Relaxed structures from a DFT study of AlHMe2 adsorbed on bare monoclinic HfO2(-111)

They can include metastable forms and reference structures, such as a clean host or a free molecule. Learned potentials proposed many of the starting structures, and made any amorphous part.

A slab (AlC2H7Hf36O72), relaxed in r2SCAN+rVV10 with the first 36 atoms held:
118
Lattice="11.8704 0 0 -4.9449 11.0328 0 0 0 30" pbc="T T F"
O 7.925 3.174 5
O 2.319 6.852 5
O -3.286 10.529 5
O 10.59 0.415 5.448
O 4.985 4.093 5.448
O -0.62 7.771 5.448
O 4.385 0.5 5.553
O -1.22 4.177 5.553
O 5.045 7.855 5.553
O 8.164 0.628 5.949
Hf 9.442 2.306 5.904
O 2.559 4.306 5.949
Hf 3.837 5.984 5.904
O -3.046 7.983 5.949
Hf -1.768 9.662 5.904
O 1.771 1.988 6.135
O 8.036 5.665 6.135
O 2.431 9.343 6.135
Hf 3.791 2.556 6.16
Hf -1.815 6.234 6.16
Hf 4.451 9.911 6.16
Hf 6.25 0.095 6.445
Hf 0.579 0.316 6.425
Hf 0.645 3.773 6.445
Hf 6.844 3.994 6.425
Hf 6.91 7.45 6.445
Hf 1.239 7.671 6.425
O 5.826 2.099 6.943
O 0.221 5.776 6.943
O 6.486 9.454 6.943
O -0.571 2.208 7.154
O 5.695 5.886 7.154
O 0.089 9.564 7.154
O 8.513 3.061 7.492
O 2.908 6.738 7.492
O -2.697 10.416 7.492
O 3.732 2.892 8.133
O -1.875 6.556 8.125
O 4.393 10.238 8.134
O 6.638 0.174 8.501
O 1.029 3.844 8.499
O 7.291 7.538 8.493
O 0.231 0.267 8.731
O 6.493 3.938 8.732
O 0.889 7.621 8.729
Hf 5.483 2.026 9.033
Hf -0.106 5.699 9.04
Hf 6.14 9.375 9.034
O 4.221 0.43 9.212
O -1.379 4.104 9.246
O 4.871 7.786 9.217
Hf -0.296 2.236 9.286
Hf 5.984 5.919 9.269
Hf 0.377 9.591 9.276
O 9.629 1.663 9.543
Hf 8.537 3.529 9.495
Hf 2.923 7.196 9.518
O -1.575 9.038 9.549
Hf -2.669 10.884 9.479
O 4.049 5.348 9.572
Hf 8.371 0.068 9.748
Hf 2.766 3.781 9.749
Hf -2.839 7.44 9.729
O 8.034 5.508 10.04
O 1.768 1.838 10.056
O 2.425 9.18 10.061
O 7.221 1.914 10.286
O 1.621 5.591 10.27
O -3.99 9.281 10.274
O 4.519 2.892 10.639
O -1.082 6.63 10.601
O 5.193 10.26 10.65
O -0.308 2.568 11.327
O 6.02 6.416 11.267
O 0.389 10.024 11.297
O 8.853 3.542 11.618
O -2.396 10.929 11.605
O 3.183 7.218 11.66
O 2.422 3.666 11.837
O -3.174 7.365 11.816
O 3.091 11.02 11.841
Hf 1.471 1.721 12.251
Hf 7.613 1.982 12.339
Hf 7.664 5.467 12.334
Hf -3.601 9.358 12.334
Hf 1.999 5.641 12.448
Hf 2.069 9.099 12.361
O -0.012 5.082 12.543
Hf 4.484 3.219 12.607
O 6.509 3.776 12.612
Hf -1.147 6.879 12.575
Hf 5.134 10.57 12.624
O 0.243 0.122 12.72
O 0.865 7.421 12.724
O 5.71 1.458 12.844
O 6.358 8.831 12.813
Hf -1.252 3.483 12.853
Hf 5.077 7.137 12.859
Hf -0.517 10.803 12.888
O 3.994 5.239 13.137
O -1.743 8.97 13.219
O 9.481 1.594 13.256
O 3.274 1.662 13.304
O -2.358 5.365 13.286
O 3.938 9.031 13.321
O 0.468 2.685 13.779
O 6.61 6.291 13.763
O 0.999 9.945 13.784
H 1.726 5.097 14.383
Al 0.922 3.77 15.128
H 10.081 3.929 15.377
C -0.864 4.372 15.781
H -1.047 5.449 15.792
H 3.168 2.802 15.942
C 2.208 3.047 16.407
H -0.876 4.044 16.829
H 1.84 2.125 16.869
H 2.415 3.75 17.219

A slab (AlC2H7Hf36O72), relaxed in r2SCAN+rVV10 with the first 36 atoms held:
118
Lattice="11.8704 0 0 -4.9449 11.0328 0 0 0 30" pbc="T T F"
O 7.925 3.174 5
O 2.319 6.852 5
O -3.286 10.529 5
O 10.59 0.415 5.448
O 4.985 4.093 5.448
O -0.62 7.771 5.448
O 4.385 0.5 5.553
O -1.22 4.177 5.553
O 5.045 7.855 5.553
O 8.164 0.628 5.949
Hf 9.442 2.306 5.904
O 2.559 4.306 5.949
Hf 3.837 5.984 5.904
O -3.046 7.983 5.949
Hf -1.768 9.662 5.904
O 1.771 1.988 6.135
O 8.036 5.665 6.135
O 2.431 9.343 6.135
Hf 3.791 2.556 6.16
Hf -1.815 6.234 6.16
Hf 4.451 9.911 6.16
Hf 6.25 0.095 6.445
Hf 0.579 0.316 6.425
Hf 0.645 3.773 6.445
Hf 6.844 3.994 6.425
Hf 6.91 7.45 6.445
Hf 1.239 7.671 6.425
O 5.826 2.099 6.943
O 0.221 5.776 6.943
O 6.486 9.454 6.943
O -0.571 2.208 7.154
O 5.695 5.886 7.154
O 0.089 9.564 7.154
O 8.513 3.061 7.492
O 2.908 6.738 7.492
O -2.697 10.416 7.492
O 3.737 2.893 8.13
O -1.862 6.581 8.13
O 4.396 10.263 8.13
O 6.642 0.182 8.5
O 1.035 3.858 8.496
O 7.297 7.538 8.496
O 0.231 0.27 8.733
O 6.488 3.94 8.733
O 0.889 7.623 8.737
Hf 5.492 2.019 9.032
Hf -0.117 5.703 9.032
Hf 6.132 9.391 9.052
O 4.212 0.431 9.188
O -1.396 4.113 9.171
O 4.869 7.783 9.175
Hf -0.294 2.245 9.272
Hf 5.981 5.927 9.269
Hf 0.383 9.605 9.278
Hf 8.535 3.546 9.488
Hf 2.935 7.222 9.502
Hf -2.667 10.878 9.487
O 9.65 1.683 9.599
O 4.04 5.351 9.58
O -1.557 9.026 9.584
Hf 2.774 3.769 9.732
Hf -2.84 7.434 9.738
Hf 8.398 0.067 9.771
O 1.765 1.833 10.048
O 8.023 5.524 10.028
O 2.42 9.198 10.055
O 7.225 1.921 10.281
O 1.614 5.597 10.278
O -3.975 9.271 10.268
O 4.509 2.879 10.642
O 5.153 10.213 10.647
O -1.092 6.544 10.652
O -0.223 2.808 11.274
O 6.009 6.433 11.272
O 0.414 10.112 11.285
O 8.836 3.604 11.599
O 3.223 7.244 11.615
O -2.362 10.944 11.621
O 2.42 3.681 11.825
O -3.184 7.367 11.825
O 8.045 0.016 11.877
Hf 1.467 1.74 12.232
Hf 7.591 2.027 12.324
Hf 7.665 5.489 12.333
Hf 2.003 5.681 12.332
Hf 2.082 9.141 12.346
Hf -3.611 9.367 12.322
O 0.201 0.139 12.378
Hf 4.461 3.241 12.61
O 6.476 3.813 12.584
Hf -1.135 6.912 12.617
O 0.876 7.465 12.604
Hf 5.119 10.598 12.725
Hf -1.248 3.504 12.818
O 6.372 8.845 12.85
O 5.695 1.495 12.88
O 0.116 5.123 12.915
Hf 5.077 7.174 12.871
Hf -0.515 10.829 12.888
O 9.445 1.711 13.204
O 3.867 5.279 13.216
O -1.706 8.939 13.174
O 3.255 1.706 13.294
O -2.335 5.365 13.302
O 3.923 9.01 13.33
O 0.233 2.406 13.798
O 6.59 6.283 13.766
O 0.994 9.944 13.776
H 5.768 10.973 14.586
H -3.062 10.513 14.798
Al -0.13 1.209 15.125
C 1.512 0.185 15.561
H 2.361 0.836 15.796
H 9.889 2.716 16.114
H -3.615 10.592 16.441
C 10.752 2.171 16.516
H -0.492 2.908 17.029
H 10.354 1.503 17.285

A slab (AlC2H7Hf36O72), relaxed in r2SCAN+rVV10 with the first 36 atoms held:
118
Lattice="11.8704 0 0 -4.9449 11.0328 0 0 0 30" pbc="T T F"
O 7.925 3.174 5
O 2.319 6.852 5
O -3.286 10.529 5
O 10.59 0.415 5.448
O 4.985 4.093 5.448
O -0.62 7.771 5.448
O 4.385 0.5 5.553
O -1.22 4.177 5.553
O 5.045 7.855 5.553
O 8.164 0.628 5.949
Hf 9.442 2.306 5.904
O 2.559 4.306 5.949
Hf 3.837 5.984 5.904
O -3.046 7.983 5.949
Hf -1.768 9.662 5.904
O 1.771 1.988 6.135
O 8.036 5.665 6.135
O 2.431 9.343 6.135
Hf 3.791 2.556 6.16
Hf -1.815 6.234 6.16
Hf 4.451 9.911 6.16
Hf 6.25 0.095 6.445
Hf 0.579 0.316 6.425
Hf 0.645 3.773 6.445
Hf 6.844 3.994 6.425
Hf 6.91 7.45 6.445
Hf 1.239 7.671 6.425
O 5.826 2.099 6.943
O 0.221 5.776 6.943
O 6.486 9.454 6.943
O -0.571 2.208 7.154
O 5.695 5.886 7.154
O 0.089 9.564 7.154
O 8.513 3.061 7.492
O 2.908 6.738 7.492
O -2.697 10.416 7.492
O 3.739 2.894 8.13
O -1.869 6.562 8.13
O 4.397 10.251 8.132
O 6.64 0.182 8.499
O 1.03 3.86 8.501
O 7.296 7.537 8.495
O 0.225 0.268 8.74
O 6.49 3.939 8.732
O 0.885 7.616 8.731
Hf 5.487 2.023 9.031
Hf -0.116 5.701 9.033
Hf 6.141 9.384 9.038
O 4.217 0.428 9.192
O -1.39 4.108 9.213
O 4.873 7.786 9.191
Hf -0.293 2.247 9.305
Hf 5.98 5.92 9.271
Hf 0.377 9.594 9.273
Hf 8.539 3.538 9.497
Hf 2.934 7.216 9.501
Hf -2.668 10.885 9.484
O 9.638 1.673 9.581
O 4.041 5.348 9.575
O -1.567 9.024 9.567
Hf 8.376 0.071 9.749
Hf 2.772 3.764 9.735
Hf -2.839 7.432 9.735
O 1.778 1.835 10.032
O 8.023 5.515 10.037
O 2.421 9.188 10.038
O 7.225 1.924 10.279
O 1.615 5.595 10.28
O -3.986 9.275 10.267
O 4.515 2.88 10.643
O -1.084 6.568 10.642
O 5.168 10.232 10.655
O -0.247 2.695 11.317
O 6.001 6.414 11.277
O 0.395 10.066 11.281
O 8.834 3.587 11.636
O 3.215 7.239 11.62
O -2.379 10.933 11.606
O 2.428 3.674 11.823
O -3.184 7.367 11.814
O 3.064 11.018 11.831
Hf 1.449 1.739 12.254
Hf 7.606 1.997 12.318
Hf 7.657 5.473 12.336
Hf 2 5.671 12.335
Hf 2.074 9.13 12.347
Hf -3.608 9.356 12.318
O 0.226 0.112 12.567
Hf 4.464 3.222 12.614
O 6.479 3.79 12.605
Hf -1.141 6.918 12.608
O 0.877 7.456 12.635
Hf 5.122 10.583 12.643
O 5.701 1.472 12.846
O 6.366 8.826 12.848
Hf -1.266 3.534 12.913
O 0.089 5.129 12.862
Hf 5.071 7.158 12.875
Hf -0.519 10.823 12.874
O 9.487 1.576 13.127
O 3.864 5.271 13.22
O -1.738 8.959 13.211
O 3.269 1.674 13.309
O -2.349 5.402 13.285
O 3.926 9.025 13.321
O 0.412 2.528 13.8
O 6.582 6.273 13.77
O 0.99 9.947 13.773
H 10.302 3.361 14.912
H 6.386 10.79 14.964
Al -0.297 2.295 15.43
H 9.764 0.427 15.498
C 10.847 0.458 15.664
H 1.02 4.172 16.594
H 11.017 0.02 16.651
C 0.725 3.152 16.857
H 1.646 2.599 17.07
H 0.171 3.211 17.798

A slab (AlC2H7Hf36O72), relaxed in r2SCAN+rVV10 with the first 36 atoms held:
118
Lattice="11.8704 0 0 -4.9449 11.0328 0 0 0 30" pbc="T T F"
O 7.925 3.174 5
O 2.319 6.852 5
O -3.286 10.529 5
O 10.59 0.415 5.448
O 4.985 4.093 5.448
O -0.62 7.771 5.448
O 4.385 0.5 5.553
O -1.22 4.177 5.553
O 5.045 7.855 5.553
O 8.164 0.628 5.949
Hf 9.442 2.306 5.904
O 2.559 4.306 5.949
Hf 3.837 5.984 5.904
O -3.046 7.983 5.949
Hf -1.768 9.662 5.904
O 1.771 1.988 6.135
O 8.036 5.665 6.135
O 2.431 9.343 6.135
Hf 3.791 2.556 6.16
Hf -1.815 6.234 6.16
Hf 4.451 9.911 6.16
Hf 6.25 0.095 6.445
Hf 0.579 0.316 6.425
Hf 0.645 3.773 6.445
Hf 6.844 3.994 6.425
Hf 6.91 7.45 6.445
Hf 1.239 7.671 6.425
O 5.826 2.099 6.943
O 0.221 5.776 6.943
O 6.486 9.454 6.943
O -0.571 2.208 7.154
O 5.695 5.886 7.154
O 0.089 9.564 7.154
O 8.513 3.061 7.492
O 2.908 6.738 7.492
O -2.697 10.416 7.492
O 3.745 2.906 8.127
O -1.867 6.588 8.136
O 4.401 10.273 8.124
O 6.64 0.185 8.498
O 1.035 3.863 8.493
O 7.303 7.536 8.5
O 0.225 0.266 8.733
O 6.496 3.949 8.732
O 0.886 7.623 8.736
Hf 5.49 2.021 9.03
Hf -0.125 5.71 9.032
O 4.867 7.78 9.148
Hf 6.145 9.382 9.054
O 4.209 0.434 9.18
O -1.396 4.11 9.159
Hf -0.292 2.245 9.27
Hf 5.984 5.931 9.268
Hf 0.377 9.608 9.275
Hf 8.54 3.553 9.491
Hf 2.936 7.226 9.497
Hf -2.677 10.866 9.484
O 9.661 1.677 9.62
O 4.047 5.355 9.588
O -1.555 9.028 9.585
Hf 8.387 0.068 9.749
Hf 2.776 3.779 9.721
Hf -2.846 7.451 9.767
O 1.778 1.838 10.017
O 2.412 9.2 10.047
O 8.029 5.527 10.054
O 7.23 1.933 10.274
O 1.613 5.597 10.277
O -3.976 9.274 10.28
O 4.515 2.88 10.636
O 5.097 10.148 10.635
O -1.095 6.543 10.665
O -0.186 2.86 11.266
O 6.03 6.486 11.262
O 0.423 10.136 11.279
O 8.88 3.599 11.603
O 3.228 7.242 11.601
O -2.35 10.96 11.613
O 2.434 3.679 11.817
O 8.053 0.033 11.86
O -3.174 7.409 11.865
O 0.113 0.201 12.135
Hf 1.505 1.735 12.177
Hf 7.611 2.037 12.314
Hf 7.687 5.515 12.338
Hf 2.012 5.678 12.327
Hf 2.087 9.143 12.326
Hf -3.596 9.436 12.406
Hf 4.484 3.252 12.6
O 6.5 3.835 12.552
Hf -1.123 6.922 12.627
O 0.888 7.462 12.595
Hf 5.134 10.626 12.645
Hf -1.212 3.484 12.818
O 5.726 1.516 12.894
Hf 5.083 7.197 12.855
O 6.383 8.905 12.905
Hf -0.499 10.835 12.892
O 0.142 5.109 12.961
O 9.473 1.698 13.207
O 3.886 5.292 13.201
O -1.64 8.945 13.167
O 3.287 1.719 13.284
O -2.317 5.358 13.305
O 3.923 9.009 13.285
O 0.298 2.312 13.797
O 6.594 6.306 13.762
O 1.023 9.959 13.769
H -3.472 10.774 14.125
Al 0.397 0.888 14.912
H 4.781 10.371 14.874
C 5.638 10.911 15.299
H 10.097 0.632 15.933
H 6.061 10.155 15.975
H 2.237 1.826 16.412
C 1.262 1.364 16.594
H 1.43 0.499 17.241
H 0.672 2.085 17.168

The free adsorbate (AlC2H7), relaxed in r2SCAN+rVV10:
10
AlC2H7
Al 0.259 0.389 -0.512
H 0.854 1.273 -1.694
C -1.65 0.49 -0.138
H -1.956 -0.076 0.744
H -2.227 0.108 -0.988
H -1.978 1.525 -0.002
C 1.471 -0.755 0.497
H 0.976 -1.344 1.272
H 1.999 -1.451 -0.163
H 2.252 -0.16 0.983
